Calculated properties

compound; case; method; remark; result
Mo((CH3)3CN)2Cl2* → Mo(CH3C(CH2)(CH3)N)((CH3)3CN)Cl2* + H* on Mo(110) with 14.3 Al nm⁻² preadsorbed; supercell area of 1.75 nm²; rev-vdW-DF2; "this method missed its lab check on clean surfaces' barriers; the clean surface was searched harder than the layer"; transition-state energy relative to that on the clean surface, both referenced to the gas phase 3.22 eV
Al(C2H5)2F adsorbed on the Al-terminated Ni2Al3(10-11) surface; -; detailed balance with unit sticking on rev-vdW-DF2; this method missed its lab check on binding energies; "log10 of the rate constant for desorption in s⁻¹ at 200 °C -1.8; log10 of the rate constant for desorption in s⁻¹ at 300 °C 1.6; log10 of the rate constant for desorption in s⁻¹ at 400 °C 4.0"
alpha-Al2O3; fluorine–yttrium complex (F_O–Y_Al), lowest-energy structure taken separately for each charge; DD-r2SCAN; not checked against measurements; "relaxation volume for q = -1, E_F at the VBM 18.1 Å^3; relaxation volume in charge state -1 with the Fermi level at the conduction band minimum 10.1 Å^3; slope of defect formation energy vs. (001) biaxial tensile strain, charge state -1, Fermi level at VBM -765 meV/%; rate of change of the formation energy with uniaxial-stress tensile strain along [100], q = -1, Fermi energy at the valence band edge, lowest value over orientations -308 meV/%; max ∂E_form/∂ε for [100] uniaxial stress, tension positive, maximum taken over orientations, charge state q = -1, ε_F = VBM -200 meV/%"
gas-phase ligand exchange Pt(CH3)3Cp + Al(CH3)3 → Pt(CH3)4 + Al(CH3)2Cp; -; ωB97M-V//ωB97X-D3(BJ); not checked against measurements; "enthalpy of reaction at 298 K 128.2 kJ/mol; Gibbs free energy of reaction at 100 °C and 1 bar 124.9 kJ/mol; Gibbs free energy of reaction at 200 °C and 1 bar 123.5 kJ/mol; Gibbs free energy of reaction at 300 °C and 1 bar 122.1 kJ/mol; Gibbs free energy of reaction at 400 °C and 1 bar 120.6 kJ/mol"
a free-standing (101) film of 8 cation layers cut from polar orthorhombic (Pca21) HfO2; polar axis c, with 3 HCl taken up on each face per 36 Å² cell; PBEsol on r2SCAN+rVV10 geometries; not checked against measurements; bulk energy difference ΔE, parent phase minus monoclinic (P21/c) phase 60.0 meV per cation
α-cristobalite SiO2(101) with 4.9 single silanols per nm²; "reaction O-SiMe2Cl* + H2O → O-SiMe2(OH)* + HCl (co-reactant's ligand exchange; following O-H* + SiMe2Cl2 → O-SiMe2Cl* + HCl; the grafted Si is bonded to one O of the surface), 1.63 nm² cell"; transition-state theory on RPBE//r2SCAN+rVV10; "r2SCAN+rVV10 missed its lab check on barriers; a higher saddle may lie on the way"; "log10 reaction rate (s⁻¹ per free site, from the gas, 1 Torr, 100 °C) -12.8; log10 reaction rate (s⁻¹ per free site, from the gas, 1 Torr, 200 °C) -10.0; log10 reaction rate (s⁻¹ per free site, from the gas, 1 Torr, 300 °C) -8.2; log10 reaction rate (s⁻¹ per free site, from the gas, 1 Torr, 400 °C) -6.8; common logarithm of the rate coefficient in s⁻¹ for reaction from the adsorbed state at T = 100 °C -6.1; common logarithm of the rate coefficient in s⁻¹ for reaction from the adsorbed state at T = 200 °C -2.5"
wurtzite ZnO with 25% Ca on the cation sublattice; -2% biaxially strained (0001) film, disorder represented by a single Zn36Ca12O48 SQS, concerted polarization flip through the flat-layered hexagonal structure; DFT (r2SCAN); "the same calculation in r2SCAN+rVV10 missed its lab check; real films switch at far lower fields"; "E_c (intrinsic, max. path slope, forward) 55.1 MV/cm; E_c,int from the path's maximum slope, backward direction 52.1 MV/cm"
Si0.5Ge0.5(100)-(2×1):H with one H per dimer atom; "N atom (in C9H17N2Zr; bonded to 2 C and Zr; one of 2 alike) of the adsorbed product of the step Si-H* + ZrCp(NMe2)3 → Si-Zr(C5H5)(NMe2)2* + HNMe2, 0.82 nm⁻² coverage"; r2SCAN ΔSCF on r2SCAN+rVV10 geometries; "not checked against measurements; one random arrangement of the alloy; the product may have lower forms"; "N 1s chemical shift relative to N bonded to 2 C and Zr in gaseous cyclopentadienyltris(dimethylamido)zirconium, averaged over 3 such atoms -0.13 eV; initial-state part of the N 1s shift (relative to N bonded to 2 C and Zr in gaseous ZrCp(NMe2)3, a mean over 3 such atoms) 1.22 eV; final-state (screening) part of the N 1s shift (relative to N bonded to 2 C and Zr in gaseous ZrCp(NMe2)3, a mean over 3 such atoms) -1.35 eV"
hydrogen-covered germanium (001) 2×1 surface; "reaction GeH4(g) + H* → GeH3* + H2(g) (exchange with a surface group; the molecule's Ge atom gives one of its own H atoms to the leaving group, and takes the surface's) at a surface Sn atom next to Ge, 2.56 nm² supercell"; ωB97M-V//r2SCAN+rVV10; not checked against measurements; "barrier height referenced to the adsorbed state 2.26 eV; transition-state energy relative to the separated reactants 1.98 eV; overall activation energy, largest rise from any state to a later one, with desorption included 2.26 eV"
a shorted capacitor of wurtzite ZnO (0001) between Re(0001) electrodes; 8 cation planes thick, hcp Re strained to fit the film, single domain; r2SCAN+rVV10; "not checked against measurements; an interface reacted"; through-thickness strain in the middle of the film relative to bulk strained to the same in-plane lattice 0.3 %
Y-substituted polar orthorhombic HfO2 with Y on 6.25% of cation sites and 1.56% of the O sites vacant to compensate it; film orientation (001), -2% biaxial strain, single quasi-random Hf30Y2O63 supercell, lowest unconstrained path located for switching 32 formula units; HSE06 on r2SCAN+rVV10 geometries; "not checked against measurements; the path passes a structure below both polar states"; energy barrier to polarisation reversal, ΔE_b 31.5 meV per formula unit
Ti(CH3)Cl3···SiCl3 pre-reaction complex for gas-phase abstraction leading to Ti(CH3)Cl2 + SiCl4; S = 1/2; ωB97X-D3(BJ); -; "entropy relative to the separated reactants at 298 K and 1 bar -166.6 J/(mol K); length of the additional Ti-Si bond between the two reactants 3.17 angstrom; MBO(Ti–Si) for the additional bond between reactants 1 and 2 0.18; net Hirshfeld charge on the first reactant moiety -0.03 e; fragment spin population of reactant 1 0.23"
amorphous In-Ga-Zn oxide (In:Ga:Zn = 1:1:4); "In atom (bonded to 5 O; 3.29 Å from the defect) at interstitial H (charge -1; as H on metal; nearest metals Zn at 1.7 Å, In at 2.0 Å, Zn at 2.8 Å, In at 3.3 Å and Zn at 3.4 Å)"; LAK on r2SCAN geometries; "such values missed their lab check, which had only other elements; a learned potential made the glass; usually not the lowest form at this charge; the sign means little, as η is near 1"; ¹¹⁵In NMR quadrupolar coupling parameter C_Q -168 MHz
an extra Ag atom in porous organosilicate glass (SiCOH) with two methyl groups to three Si; mean over cells' lowest sites; DD-PBE0 on r2SCAN geometries; "not checked against measurements; the glass is a bond-switching model; this method may prefer other sites"; double donor level (2+/+) above E_v 1.32 eV
c-Si; substitutional sulfur (S_Si), charge +1, spin 1/2, about Td symmetry, nucleus: Si with 4 Si at 2.35 to 2.36 Å, 3.86 Å from the atom with the most spin, mean of 12 alike; r2SCAN on HSE06 geometries; -; net spin within the atom's Voronoi cell 0.006 electrons
Os + Ir system (two neutral atoms in free space); lowest-energy state found, separate α and β spatial orbitals; scalar-relativistic Hartree-Fock; unlike r2SCAN's; "net number of unpaired spins at a separation of 0.6 Å 5; net number of unpaired spins at a separation of 1.1 Å 5; net number of unpaired spins at a separation of 1.8 Å 5; net number of unpaired spins at a separation of 2 Å 7"
reaction Al(CH3CH(CH2)CH3)3* → Al(CH3CH(CH2)CH3)2* + CH3CH(CH2)CH3* on Al-terminated RuAl(100) precovered with 1.2 dmbd per nm²; 1.61 nm² cell, dmbd: 2,3-dimethylbutadiene; rev-vdW-DF2; this method missed its lab check on clean surfaces' barriers; forward activation barrier from the adsorbed reactant 1.12 eV
single W adatom on Ru(0001) with 0.25 ML Ge substituted into the top layer; -; transition-state theory on PBEsol; "not checked against measurements; the added element's arrangement is assumed; the prefactor is assumed, and may be tenfold off"; "adatom hop rate per path along the easy diffusion direction at 25 °C 0.14 s⁻¹; adatom hop rate per path along the easy diffusion direction at 100 °C 95 s⁻¹; adatom hop rate per path along the easy diffusion direction at 250 °C 180000 s⁻¹; adatom hop rate per path along the easy diffusion direction at 400 °C 1.3e+07 s⁻¹"
Si–O bond cleavage in Si(OH)3-OAl(OH)2(H2O) (aluminum silicate cluster model) by HF2⁻ in aqueous solution; 3 additional explicit water molecules, 1 M etchant, associative mechanism; ωB97M-V/SMD//B3LYP-D4; "this method missed its lab check; the metal has fewer neighbors than in many solids, so may react far more easily than its film; the metal may hold too few waters; forms with a further bridge, which can be much lower, were left out"; "ΔG‡(25 °C, largest rise from reactants or any earlier minimum) 62.5 kJ/mol; per-bond log10 TST rate (rate in s⁻¹) for 1 M etchant at T = 25 °C 1.8"
gas-phase proton-transfer reaction SiH3N(CH3)2 + CH3CH(CH3)OH → SiH3OCH(CH3)2 + HN(CH3)2; -; ωB97M-V//ωB97X-D3(BJ); -; "enthalpy of reaction at 298 K -40.6 kJ/mol; Gibbs free energy of reaction at 100 °C and 1 bar -39.5 kJ/mol; Gibbs free energy of reaction at 200 °C and 1 bar -38.6 kJ/mol; Gibbs free energy of reaction at 300 °C and 1 bar -37.6 kJ/mol; Gibbs free energy of reaction at 400 °C and 1 bar -36.5 kJ/mol"
gas-phase protolysis ScCp2Cl + HI → ScCpClI + CpH; -; transition-state theory with Eckart tunneling on PBE0-D3(BJ)//ωB97X-D3(BJ); the same calculation in ωB97M-V missed its lab check on rates; "base-10 logarithm of the limiting high-pressure rate constant k_∞ in cm³ molecule⁻¹ s⁻¹ at 100 °C -13.9; base-10 logarithm of the limiting high-pressure rate constant k_∞ in cm³ molecule⁻¹ s⁻¹ at 200 °C -14.0; base-10 logarithm of the limiting high-pressure rate constant k_∞ in cm³ molecule⁻¹ s⁻¹ at 300 °C -14.0; base-10 logarithm of the limiting high-pressure rate constant k_∞ in cm³ molecule⁻¹ s⁻¹ at 400 °C -14.0"
diamond (Fd-3m) with 1.56% of the C atoms replaced by Al (2.8×10²¹ cm⁻³); periodically repeated neutral impurity with -43m point symmetry, at the pure host's r2SCAN lattice constants; DFT (r2SCAN); not checked against measurements; "avg. NN bond length at the Al atom 1.772 angstrom; Al off-center displacement 0.00 angstrom; magnetic moment per dopant atom 0.13 Bohr magnetons; mean nearest-neighbour distance at the substitution site in the pristine host 1.541 angstrom"
cyclo[CH2CH2CHCHCH2CHCHCH]_ad + O_ad → cyclo[CCHCH2CH2CHCHCH2CH]_ad + OH_ad on the (111) surface of Pt; -; harmonic transition-state theory on optB88-vdW//rev-vdW-DF2; the same calculation in rev-vdW-DF2 missed its lab check on barriers; "log10 of the site-normalized forward rate constant in s⁻¹ at unit coverages, 200 °C -2.7; log10 of the site-normalized forward rate constant in s⁻¹ at unit coverages, 300 °C 0.0; log10 of the site-normalized forward rate constant in s⁻¹ at unit coverages, 400 °C 2.0; log10 of the backward rate constant in site⁻¹ s⁻¹ at 300 °C and unit coverages 0.7"
decomposition of AlH(CH3O)* to AlH* + CH3O* on D0₂₃-structured (I4/mmm) ZrAl3(110) with Al termination; -; rev-vdW-DF2; -; "Al-O bond length in the transition state (breaking bond) 2.06 angstrom; magnitude of the imaginary frequency at the transition state in the rigid-slab approximation 85 1/cm; net QTAIM charge on the adsorbate in the transition state -0.78 e; ZPE difference between transition state and initial state -0.02 eV"